According to ωB97M-V without VV10//ωB97X-D3(BJ), gaseous HfCl(NMe2) (name: chloro(dimethylamido)hafnium) (remark: not checked against measurements; the spin-orbit correction may lower a closed shell slightly too much) has a mean static electronic polarizability ⟨α⟩ of 17.5 Å³.

At the scalar-relativistic r2SCAN level, an isolated system of one neutral helium atom and one neutral aluminum atom (lowest potential curve found, separated-atom asymptote set to zero) (remark: not checked against measurements) shows an interatomic potential at 0.6 Å of 66.32 eV, an interatomic potential at 0.7 Å of 40.83 eV, an interatomic potential at 0.8 Å of 25.31 eV, an interatomic potential at 0.9 Å of 15.89 eV, an interatomic potential at 1 Å of 10.15 eV and an interatomic potential at 1.1 Å of 6.646 eV.

At the PBE0-D3(BJ) level, gaseous [ZnMe(SH)]2 shows a Zn-L bond length (L bound through C) of 1.940 Å, a Zn-L bond length (L bound through S) of 2.371 Å, an IAO atomic charge at the Zn center of 1.22 e, a Bader partial charge on the Zn centre of 0.88 e and an interatomic distance between the two central atoms of 3.020 Å.

According to harmonic transition-state theory on r2SCAN+rVV10//rev-vdW-DF2, the reaction Ni(CH3N(CH3)CH2C(CH3)O)(dmap)* → Ni(dmap)* + CH3N(CH3)CH2C(CH3)O* on Ni(111) (dmap: 1-dimethylamino-2-propoxide) (remark: the same calculation in rev-vdW-DF2 missed its lab check on barriers; no saddle was found on the path) has a log10 of the rate constant of the forward reaction in s⁻¹ at 200 °C of 10.4, a log10 of the rate constant of the forward reaction in s⁻¹ at 300 °C of 11.1, a log10 of the rate constant of the forward reaction in s⁻¹ at 400 °C of 11.6 and a log10 of the backward rate constant in site⁻¹ s⁻¹ at 300 °C and unit coverages of 9.0.

At the r2SCAN + transition-state theory with r2SCAN vibrations level, interstitial Sc in Al2Sc [Fd-3m] (remark: this method missed its lab check on diffusion in compounds; its lowest form is Sc on Al's site plus Al interstitial; a lower path may exist) shows a lg D of the migrating defect, D in cm² s⁻¹, 300 °C of -8.5.

At the harmonic transition-state theory on RPBE//rev-vdW-DF2 level, the reaction RuCp2* → Ru(Cp)* + (Cp)* on Ru(10-15) (remark: DFT didn't follow the whole path) shows a log10 of the rate constant of the forward reaction in s⁻¹ at 200 °C of 11.0, a log10 of the rate constant of the forward reaction in s⁻¹ at 300 °C of 11.2, a log10 of the rate constant of the forward reaction in s⁻¹ at 400 °C of 11.3, a log10 of the backward rate constant in site⁻¹ s⁻¹ at 300 °C and unit coverages of -6.2 and a log10 of the reaction probability per incident gas molecule at 300 °C of -0.1.

According to r2SCAN + T-matrix and Boltzmann transport, an interstitial molybdenum atom in wurtzite aluminum nitride (neutral point defects, number density 1·10²⁰ cm⁻³) (remark: this method missed its lab check) has an average inverse phonon lifetime due to defects at 2 THz of 1.8 ns⁻¹, an average inverse phonon lifetime due to defects at 3 THz of 11 ns⁻¹, an average inverse phonon lifetime due to defects at 4 THz of 40 ns⁻¹, an average inverse phonon lifetime due to defects at 6 THz of 160 ns⁻¹, an average inverse phonon lifetime due to defects at 8 THz of 170 ns⁻¹ and an average inverse phonon lifetime due to defects at 12 THz of 220 ns⁻¹.

According to RPBE on rescaled r2SCAN geometries, a freestanding 1.16-nm-diameter nanowire oriented along the [100] direction of rhodium aluminide [Pm-3m] (wire stoichiometry Al12Rh12, 24 atoms in the 1D unit cell) (remark: this method missed its lab check on elements' work functions) has a WF of 4.26 eV.

According to PBE0-D3(BJ)//ωB97X-D3(BJ), gaseous ZnEt(SMe) (name: ethyl(methanethiolato)zinc) (remark: not checked against measurements) has a vertical ionization energy of 8.54 eV, an adiabatic ionization energy (AIE) of 8.34 eV, an adiabatic electron affinity EA_ad of 0.04 eV and a vertical photodetachment energy of the anion of 0.97 eV.

At the PBEsol on r2SCAN geometries level, the inversion boundary (IDB* model) with (10-10) boundary plane in beryllium oxide [P6_3mc] (in-plane biaxial strain of +2% (positive = tensile)) (remark: not checked against measurements) shows a fault energy per unit area of 149 mJ/m².

At the r2SCAN+rVV10 level, the removal of one surface atom as SiCl(g) on Si(100)-(2×1) slab fully Cl-capped at the dimers, one Cl per dimer atom (1.18 nm² slab cell) (remark: not checked against measurements; an upper bound) shows an energy required for removal at the least strongly held site found, any ligands being taken from the surface of 6.22 eV.

According to LDA on r2SCAN+rVV10 geometries, Na substituting for Pb at the head-to-tail 90° (101) domain wall in tetragonal PbTiO3 (DW area 89 Å² per defect, defect charge state -1, frac. coords. (0, 0, 0) in the nonpolar parent cell) (remark: not checked against measurements; the periodic cell distorts the wall's potential step; uncorrected for its images' field, which can attract the wall) has a defect binding energy at the domain wall, where positive values favor binding of 0.043 eV and an unsigned energy difference of the defect between the two domains of 0.002 eV.